Computed values

formula & system & functional & remark & ΔBE(Hf 4f) vs. the amorphous HfO$_{2}$ interior mean [eV] \\
\hline
amorphous La2O3 on amorphous HfO2 & Hf atom (bonded to 5 O at 1.93 to 2.08 Å; 3.4 Å into the amorphous HfO2 from the interface) in a stack & HSE06 ΔSCF & atoms' shifts narrowly missed their lab check; one small model of the interface; the frozen core made Hf's shifts 21% too large in test molecules & -0.35 \\